Calculated properties

## B2 TiRu
PBEsol+DMFT results
max. long-lived d moment (PM state): 0.000 μ_B
largest equal-time local magnetic moment of any d shell: 1.557 μ_B
mass enhancement m*/m: 1.115

## WTi2Si6 (C222, no. 21)
PBEsol+DMFT results
max. long-lived d moment (PM state): 0.066 μ_B
largest equal-time local magnetic moment of any d shell: 1.637 μ_B
mass enhancement m*/m: 1.069

## CuAu-I-type MnPd, -0.5% biaxial strain in the (001) plane
PBEsol+DMFT results
max. long-lived d moment (PM state): 3.960 μ_B
largest equal-time local magnetic moment of any d shell: 4.044 μ_B

## Mn3ZnC (Pm-3m, no. 221), -2.4% biaxial strain in the (110) plane
PBEsol+DMFT results
max. long-lived d moment (PM state): 2.514 μ_B
largest equal-time local magnetic moment of any d shell: 2.972 μ_B

## TaMoSe2Te2 (P3m1, no. 156)
PBEsol+DMFT results
max. long-lived d moment (PM state): 0.000 μ_B
largest equal-time local magnetic moment of any d shell: 1.788 μ_B
mass enhancement m*/m: 1.002

## Ta2Mo2S7Se (P3m1, no. 156)
PBEsol+DMFT results
max. long-lived d moment (PM state): 0.152 μ_B
largest equal-time local magnetic moment of any d shell: 1.802 μ_B
mass enhancement m*/m: 1.062

## Ti2Si (P-62m, no. 189)
PBEsol+DMFT results
max. long-lived d moment (PM state): 0.121 μ_B
largest equal-time local magnetic moment of any d shell: 1.647 μ_B
mass enhancement m*/m: 1.189

## CsCl-type CoSi (Pm-3m), +2.25% shear strain between [001] and [110]
PBEsol+DMFT results
max. long-lived d moment (PM state): 0.256 μ_B
largest equal-time local magnetic moment of any d shell: 1.315 μ_B
mass enhancement m*/m: 1.448

## niobium metal (Nb) (R-3m, no. 166)
PBEsol+DMFT results
max. long-lived d moment (PM state): 0.141 μ_B
largest equal-time local magnetic moment of any d shell: 1.740 μ_B
mass enhancement m*/m: 1.115

## Cu2MnZrO4 (Amm2, no. 38)
PBEsol+DMFT results
max. long-lived d moment (PM state): 4.754 μ_B
largest equal-time local magnetic moment of any d shell: 4.781 μ_B

## Ca2MnO3 (Immm, no. 71)
PBEsol+DMFT results
max. long-lived d moment (PM state): 4.132 μ_B
largest equal-time local magnetic moment of any d shell: 4.235 μ_B

## Co7Ga (Fm-3m, no. 225)
PBEsol+DMFT results
max. long-lived d moment (PM state): 0.785 μ_B
largest equal-time local magnetic moment of any d shell: 1.653 μ_B
mass enhancement m*/m: 2.244

## AgNi2Ga (P4/mmm, no. 123)
PBEsol+DMFT results
max. long-lived d moment (PM state): 0.065 μ_B
largest equal-time local magnetic moment of any d shell: 0.982 μ_B
mass enhancement m*/m: 1.404

## VFeCoGe (F-43m, no. 216)
PBEsol+DMFT results
max. long-lived d moment (PM state): 0.724 μ_B
largest equal-time local magnetic moment of any d shell: 1.807 μ_B
mass enhancement m*/m: 2.190

## La3CuO6 (P2/m, no. 10)
PBEsol+DMFT results
max. long-lived d moment (PM state): 0.000 μ_B
largest equal-time local magnetic moment of any d shell: 0.812 μ_B

## TiVW (P3m1, no. 156)
PBEsol+DMFT results
max. long-lived d moment (PM state): 0.315 μ_B
largest equal-time local magnetic moment of any d shell: 1.904 μ_B
mass enhancement m*/m: 1.213

## InFeF6 (P-1)
PBEsol+DMFT results
max. long-lived d moment (PM state): 4.805 μ_B
largest equal-time local magnetic moment of any d shell: 4.823 μ_B

## FePdCu2 (P4mm)
PBEsol+DMFT results
max. long-lived d moment (PM state): 2.607 μ_B
largest equal-time local magnetic moment of any d shell: 2.786 μ_B

## RbMoTeO6 (P312, no. 149)
PBEsol+DMFT results
max. long-lived d moment (PM state): 0.363 μ_B
largest equal-time local magnetic moment of any d shell: 1.593 μ_B
mass enhancement m*/m: 1.579

## SrCoGa (P4/nmm, no. 129)
PBEsol+DMFT results
max. long-lived d moment (PM state): 0.188 μ_B
largest equal-time local magnetic moment of any d shell: 1.396 μ_B
mass enhancement m*/m: 1.271

## Hf2MoC3 (C2/m, no. 12)
PBEsol+DMFT results
max. long-lived d moment (PM state): 0.093 μ_B
largest equal-time local magnetic moment of any d shell: 1.740 μ_B
mass enhancement m*/m: 1.065

## NbFe4Au (F-43m, no. 216), on the lattice of ZrFe4Au
PBEsol+DMFT results
max. long-lived d moment (PM state): 1.579 μ_B
largest equal-time local magnetic moment of any d shell: 2.287 μ_B
mass enhancement m*/m: 3.774

## Co4N (Pm-3m)
PBEsol+DMFT results
max. long-lived d moment (PM state): 1.727 μ_B
largest equal-time local magnetic moment of any d shell: 1.916 μ_B

## CrCuTe4 (P2/m, no. 10), on the lattice of CrAuTe4
PBEsol+DMFT results
max. long-lived d moment (PM state): 3.495 μ_B
largest equal-time local magnetic moment of any d shell: 3.695 μ_B